Calculated properties

We ran ωB97M-V//ωB97X-D3(BJ) on gaseous Ti(NEtMe)3⁻ (anion of: tris(ethylmethylamido)titanium) and found that its multiplicity of the most stable spin state is 3.
When the precursor complex in the gas-phase ligand metathesis of RuF₅ with AlCl₃ giving RuClF₄ and AlCl₂F (spin-3/2 state) is calculated with ωB97M-V//ωB97X-D3(BJ) (remark: not checked against measurements; spin-contaminated), the enthalpy relative to the separated reactants at 298 K is -113.0 kJ/mol.
When slip by 1/2[11̄0] on the (111) plane in titanium(IV) carbide (Fm3̄m) is calculated with PBEsol on r²SCAN geometries (remark: not checked against measurements), the γus (normal relaxation only) is 3976 mJ/m².
We ran DFT-r2SCAN on Re on the Cu site in copper dialuminide (I4/mcm) and found that its ΔV_rel, 192-site supercell is 7.4 Å3, its d_min(defect–Cu) is 2.50 Å and its Bader charge of the Re defect atom is -4.51 e.
We ran r²SCAN+rVV10 with PBEsol's Born charges and ε∞ on anatase TiO2 with 1 Zn for Ti and 2 F for O in 8 formula units (lowest arrangement found, stress-free, space group P-42m, the ideal anatase cell's axes a ≤ b, single domain at 0 K and fixed strain) (remark: this method missed its lab check) and found that its Tr(ε_static)/3 is 45.9, its static k-value in the a direction is 56.8, its static dielectric constant along b is 56.8 and its c-axis static dielectric constant is 24.0.
We ran DFT-r2SCAN on an NbOI2-type monolayer of NbOI2 (at +2% biaxial strain, uniform polarization reversal at fixed lattice) (remark: not checked against measurements) and found that its switching barrier is 96.34 meV per 8-atom cell.
When a short-circuited metal-insulator-metal stack (metal: Al(111), insulator: wurtzite Al₀.₆₇Sc₀.₃₃N(0001)) (8 cation planes thick, ordered alloy with zigzag chains of the rarer cation, fcc Al strained to fit the film, abrupt single-domain model, with 2/3 N added for each outermost cation at its top interface, polarized toward the top interface) is calculated with PBEsol on r²SCAN+rVV10 geometries (remark: not checked against measurements; an electrode reconstructed; an electrode reconstructed in the reference capacitor; includes any change in the interface's reconstruction), the nitrogen addition energy measured from the stoichiometric interface, with an uncorrected N₂ reference at 0 K is -2.41 eV per N added.
We ran DFT-r2SCAN on tetragonal P42/nmc ZrO₂ with Sr and Mo substituting 3.12% and 3.12% of the cations, respectively (cell and ions relaxed to zero stress, single Zr₃₀SrMoO₆₄ SQS cell) (remark: not checked against measurements) and found that its mean high-frequency relative permittivity is 5.07.
When an O atom (of a hydroxyl; neighbours Ga at 2.01 Å (which has 5 O), Zn at 2.01 Å (4 O), Zn at 2.10 Å (5 O); H at 0.971 Å; 0.97 Å from the defect) at interstitial H (charge +1; as a hydroxyl; nearest metals Ga at 2.4 Å, Zn at 2.4 Å, Zn at 2.5 Å, Zn at 2.8 Å and Ga at 2.9 Å) in amorphous InGaZnO₄ (a-InGaZnO₄) is calculated with r²SCAN with a full core hole (remark: such values missed their lab check; a learned potential made the glass), the O K-edge NEXAFS onset shift referenced to the same atom without the defect is 1.72 eV and the O K-edge XAS centroid shift vs. the same atom in the defect-free structure is 0.83 eV.
When MoF6 adsorbed on a full inhibitor layer of ethanol (bound by EtOH + OH* → C2H5O* + H2O; 3.4 per nm²) on amorphous SiO₂ with 4.1 OH/nm² (simulation cell cross-section 1.45 nm²) is calculated with r²SCAN+rVV10 (remark: one patch of a glass that a learned potential made; the slab has a lower form), the d(F_ads–Si_surf), shortest is 3.23 Å, the vertical position of the precursor's Mo atom relative to the topmost non-hydrogen atom of the unperturbed layer, positive above is 0.2 Å and the net molecular charge in the adsorbed state (Bader partitioning) is -0.05 e.
We ran LAK on r²SCAN geometries on an In atom (bonded to 5 O; 2.67 Å from the defect) at interstitial H (charge -1; as a hydroxyl; nearest metals Zn at 2.4 Å, In at 2.7 Å, In at 2.8 Å, Ga at 2.9 Å and In at 3.1 Å) in amorphous multicomponent oxide with In, Ga and Zn cations in a mole ratio of 2:2:1 (remark: such values missed their lab check, which had only other elements; a learned potential made the glass; metals trap two of the electrons, and in HSE06 such forms are almost never as stable as charge +1) and found that its ¹¹⁵In NMR quadrupolar coupling parameter C_Q is -262 MHz.
When the dissociation of adsorbed HCOOH into adsorbed HCOO and H on CO-precovered Rh(111) (6.0 CO per nm²) (cell cross-section 1.01 nm^2) is calculated with harmonic transition-state theory on rev-vdW-DF2 (remark: this method missed its lab check on clean surfaces' barriers), the log10 of the forward rate coefficient in s⁻¹ at 200 °C is 7.9, the log10 of the forward rate coefficient in s⁻¹ at 300 °C is 8.6, the log10 of the forward rate coefficient in s⁻¹ at 400 °C is 9.2 and the log10 of the reverse rate constant in s⁻¹ at 300 °C, per site at unit coverages is 5.3.
When the dissociation of adsorbed AlHCl into adsorbed AlCl and H on Cu(111) is calculated with r²SCAN+rVV10//rev-vdW-DF2 (remark: the same calculation in rev-vdW-DF2 missed its lab check), the ETS − EIS, with the adsorbed reactant as initial state is 0.05 eV.
We ran RPBE on N at an interstitial site in elemental iron (Im3̄m) (FM order, global-minimum site, CN(N–Fe) = 6) and found that its lowest of the three local vibrational mode energies of N (host atoms fixed) is 45 meV, its N vibrational energy ħω (middle of three modes, frozen host lattice) is 45 meV and its highest vibrational mode energy ħω of N (host atoms fixed) is 98 meV.
When the reaction Mo(cyclo[CCHCHCHCH])(CO)2(NO)* → Mo(CO)2(NO)* + cyclo[CCHCHCHCH]* on Mo(110) is calculated with harmonic transition-state theory on r²SCAN+rVV10//rev-vdW-DF2 (remark: the same calculation in rev-vdW-DF2 missed its lab check on barriers; the barrier may be far too high, as the path may not begin at the reactant's lowest pose; DFT didn't follow the whole path), the log10 of the reverse rate constant in s⁻¹ at 300 °C, per site at unit coverages is -11.5.
We ran a collision-limit estimate on ωB97M(2)//PBE0-D3(BJ) with Lindemann falloff on the gas-phase reaction Al(CH3CH(CH2)CH3)2(Me-amd) → Al(CH3CH(CH2)CH3)2 + Me-amd (Me-amd: N,N'-dimethylacetamidinate) (remark: not checked against measurements) and found that its lg(k_upper / s⁻¹) at 300 °C, 100 Pa of N₂ is -25.9.
When the reaction C4H9S* → C4H8 + SH* at a full inhibitor layer of butanethiol (bound by BuSH → C4H9S* + ½ H2; 5.6 per nm²) on clean (100)-oriented TiN surface (simulation cell cross-section 1.78 nm²) is calculated with transition-state theory on rev-vdW-DF2//r²SCAN+rVV10 (remark: r2SCAN+rVV10 missed its lab check on layers' densities and losses; with estimated vibrations), the Ea(forward, 250 °C) in the Arrhenius rate law is 2.46 eV, the log10 of the forward rate coefficient in s⁻¹ at 250 °C is -10.1 and the log10 of the rate constant of the reverse reaction in s⁻¹ at 250 °C is -4.9.
We ran DFT-r2SCAN on one H atom captured in an O vacancy in a-InGaZnO_x (In:Ga:Zn = 5:1:6) (mean value over the sites) (remark: a learned potential made the glass; not checked against measurements; the RPA puts such levels lower in energy; leaves out sites that trap nothing, so probably too deep for the whole film; some of its traps are shallow in r2SCAN, and may ionise in a larger cell) and found that its charge-state transition level (1+/1−) under the CBM is -1.19 eV and its (+1/-1) charge transition level below the conduction band minimum, after any downhill hop in each charge state is -1.32 eV.
We ran ωB97M-V/C-PCM//B3LYP-D4 on the oxidation of the Ge–H bond in the germanium cluster model Ge(GeH₃)F₂-H by HO₂⁻ in water (3 additional explicit water molecules, 1 M etchant, stepwise oxidation) (remark: this method missed its lab check) and found that its G(reactant complex) − G(separated reactants) at 25 °C is 5.8 kJ/mol, its G_rel of the intermediate (adduct, 25 °C, separated reactants as reference) is -40.7 kJ/mol and its free energy of the product complex with respect to the isolated reactants at 25 °C is -442.5 kJ/mol.
When the reaction [C2H3O2]* + Mo(PhEt)2 → [C2H3O2]Mo(PhEt)* + PhEt (Mo(PhEt)2 = bis(ethylbenzene)molybdenum) at a full inhibitor layer of acetic acid (bound by AcOH + OH* → C2H3O2* + H2O; 5.4 per nm²) on amorphous Al₂O₃ with 7.2 OH/nm² (simulation cell cross-section 1.11 nm²) is calculated with HSE06-D3(BJ)//r²SCAN+rVV10 (remark: not checked against measurements; an unconfirmed saddle; one patch of a glass that a learned potential made; the reference layer relaxed to a lower form; the slab has a lower form), the ETS − E(separated reactants) is 0.78 eV and the ΔE‡ (from the adsorbed state) is 1.57 eV.
When dissociative electron capture by gaseous GeHF₂Cl to give GeHF₂ + Cl⁻ is calculated with PBE0-D3(BJ)//ωB97X-D3(BJ) (remark: not checked against measurements), the 0 K thermochemical threshold energy is 0.54 eV.
When a C atom (bonded to 3 H and N; one of 6 alike) of intact adsorbed SiH(NMe2)3 on clean Si(100)-p(2×2) surface with asymmetric dimers (surface coverage 0.85 nm⁻²) is calculated with r²SCAN+rVV10 (remark: at best metastable, as a reacted form is lower), the d_min(C–H) is 1.09 Å, the C-H bond length (max) is 1.10 Å, the internuclear distance of the carbon-nitrogen bond is 1.46 Å and the height h above the top non-H atom of the adsorbate-free slab is 4.8 Å.
When RuCl on the CH₃-modified RuAl(100) slab (aluminum termination, initial CH₃ surface density 5.6 per nm²) (cell cross-section 1.07 nm^2) is calculated with RPBE//rev-vdW-DF2 (remark: the same calculation in rev-vdW-DF2 missed its lab check on clean surfaces), the energy of formation from Ru(s), HCl(g) and H₂(g) is 0.40 eV and the weakening of adsorption relative to the clean surface (positive if weaker) is 1.06 eV.
When the band of the Ge-H stretch of GeH bonded to three Si (one mode per cell) at the reacting site before the step Si-H* + MoO2Cl2 → Si-MoO2Cl* + HCl on Si₀.₅Ge₀.₅(100)-(2×1):H (one H bonded to each dimer atom) (supercell cross-section 1.2 nm²) is calculated with DFT-PBEsol (remark: not checked against measurements; one random arrangement of the alloy), the absolute IR intensity A per cell (E-field perpendicular to the surface) is 27 km/mol.
We ran PBEsol on HSE06 geometries on a silicon–oxygen divacancy in disilicon dinitride oxide (Cmc2₁) (charge -1, spin 1/2, about C1 symmetry, nucleus: Si with 1 O at 1.63 Å and 3 N at 1.69 to 1.76 Å, 1.69 Å from the atom with the most spin) and found that its net unpaired spin inside the atomic Voronoi polyhedron is 0.008 electrons.
We ran ωB97X-D3(BJ) on gaseous Si(tBu)F2 (name: (tert-butyl)difluorosilicon) and found that its ZPVE is 3.484 eV.
When gaseous V(CF3)4 is calculated with PBE0-D3(BJ), the interatomic distance between the central vanadium atom and the carbon atom of the ligand is 2.019 Å, the q_IAO of the central V is 1.11 e and the QTAIM charge on the central V is 1.77 e.
We ran DFT-r2SCAN on C (Fd-3m) (in tension along [110], other stresses relaxed) and found that its minimum eigenvalue of the acoustic tensor at 12.5% tensile strain is 279.7 GPa and its minimum eigenvalue of the acoustic tensor at 17.5% tensile strain is 115.7 GPa.
We ran rev-vdW-DF2 on Nb(CH₃)₃Cl* on Si-terminated NbSi₂(101̄2) (remark: some starts fell apart, so it may be short-lived) and found that its longest intra-adsorbate Nb-C bond length is 2.56 Å, its Nb–H bond length in the adsorbate is 2.16 Å, its C–H bond length in the adsorbate is 1.15 Å and its Nb–Cl bond length in the adsorbate is 2.74 Å.
We ran DFT-HSE06 on Na on the Ga site in gallium mononitride (spin magnetic moments of 1 and 0 μB in charge states -1 and -2, respectively) (remark: such barriers missed their lab check, and real ones can be far lower) and found that its classical activation energy for electron capture at charge -1, from the CC diagram is 0.63 eV, its electron capture barrier from Marcus theory (initial charge state -1) is 0.88 eV and its Eb (Marcus), hole capture, q = -2 is 0.21 eV.
We ran r²SCAN + Boltzmann transport on Al-terminated CsCl-type NiAl(100) under a thin melt-quenched Ta layer (26 atoms/nm² layer, averaged over 2 samples, 131 Å² surface cell) (remark: this method missed its lab check on pure metals; a learned potential made the layer; so thin a layer can crystallize, which makes the result depend on the cell) and found that its diffuse scattering fraction 1 - p (0 for specular scattering) is 0.759 and its slope of film resistivity versus inverse thickness per surface, thick-film limit is 8.63 μΩ cm nm.
When N on the O site in monoclinic hafnium(IV) oxide (P2₁/c) (three-coordinate oxygen site, charge state -1, defect density 1 × 10^20 cm^-3, without electron-phonon scattering, orientationally averaged) is calculated with r²SCAN + T-matrix and Boltzmann transport (remark: this method missed its lab check on dopants that give free carriers; the defect's scattering is probably a little low; the host's anharmonic force constants fit less well than usual), the κ_lat at 300 K with the defect modeled as a pure force-constant perturbation is 12.7 W/m·K.